Calculated properties

Formula & Space group & Theory & Remark & Highest polar LO phonon frequency [cm⁻¹] \\
\hline
cubic Sr6HfO8 & Fm-3m & DFT-r2SCAN & - & 515 \\
ZnMn3O7 & R-3 & r2SCAN+U and HSE06 & - & 732 \\
orthorhombic CsPrCdTe3 & Cmcm & r2SCAN and r2SCAN+rVV10 & - & 168 \\
tetragonal AgAlGeSe4 & I-4 & r2SCAN and r2SCAN+rVV10 & - & 383 \\
luzonite-type InGa3N4 & - & DFT-r2SCAN & - & 688 \\
monoclinic C4H6NiO6 & P2_1/c & r2SCAN+U+rVV10 and HSE06 & - & 3220 \\
orthorhombic K2InCl5·H2O & Pnma & DFT-r2SCAN & has imaginary modes & 3498 \\
stillwellite-type LaGeBO5 & P3_1 & DFT-r2SCAN & - & 1104 \\